DFT results

crystal; symmetry; case; functional; remark; surface energy per unit area [J/m2]
HgSeTe₄Zn₄(112̄0) surface; R3m, no. 160; 8.6 Å film; WC; doubtful: it includes the strain energy of another functional's geometry; 0.27
Ag₂Cu(110) surface; Fmmm, no. 69; 7.6 Å film; HSE06; doubtful: it includes the strain energy of another functional's geometry; 1.07
BrO₄Tl(001) surface; Pnma, no. 62; 7.6 Å film; MS0; doubtful: it includes the strain energy of another functional's geometry; 0.10
Au₂In₂Ni₃(0001) surface; R3̄m, no. 166; 6.7 Å film; r²SCAN; -; 1.23